DFT results

At the HSE level, Cs2PbI2F2 [I4/mmm] shows a calculated least direct gap of 3.84 eV.
According to r²SCAN, for the best-conducting or the mean polarisation, hexagonal Mg₂AuZn₃ [P6₃/mmc] has an energy of the lowest plasmon for the best-conducting or the mean polarisation of 12.35 eV.
At the r²SCAN level, tetragonal Pt₄SiH₂ [I4/mmm] shows a magnetic moment of 0.00 μB/atom.
At the G0W0 with spin-orbit coupling level, orthorhombic Cs₂SnBi₂ [Ibam] shows a calculated band gap of 0.88 eV.
According to r²SCAN+rVV10, rhombohedral Ba₃BiN [R3m] has a volume of 33.5 Å³/atom.
According to HSE, YTh2TaO8 [P2/c] has a calculated band gap of 5.01 eV.
According to PBEsol, fully quasi-harmonic, tetragonal PaOs₂ [I4̄2d] has a mean linear thermal expansion at 300 K in the full quasi-harmonic approximation by PBEsol of 7.8 10⁻⁶/K.
At the r²SCAN level, monoclinic Ca₄GeN₄ [P2₁/c] (remark: without LO-TO splitting) shows a highest zone-center phonon of 687 cm-1.
At the r²SCAN+D4 level, Hg3Sb2F12 [P-1] shows a volume of 17.0 Å³/atom.
According to r²SCAN, Ba(ClO4)2 [Fddd] has a density of 3.26 g/cm³, an energy above competing phases of 114 meV/atom and a cohesive energy of 3.20 eV/atom. Experiment gives Ba(ClO4)2 (hexagonal) a density of 3.681 g/cm³ (298 K).
According to r²SCAN, trigonal PdAg₄AlO₂ [P3̄m1] has a magnetic moment of 0.00 μB/atom.
According to r²SCAN, hexagonal YNi₂Ir₃ [P6/mmm] has a highest vibration at Γ, without the longitudinal shift of 295 cm⁻¹, a lowest optical vibration of 52 cm⁻¹ and a frequency of Y in step with its own copies of 112 cm⁻¹.